Calculated properties

A defect pair of boron at the gallium position and oxygen at the nitrogen position in alpha-gallium nitride (q = +1, point group Cs) was studied in RPBE at r²SCAN's lattice, where its mean B–N distance (defect B to 3 N neighbours) equals 1.530 angstrom and its mean O–Ga distance (defect O to 3 Ga neighbours) equals 1.945 angstrom.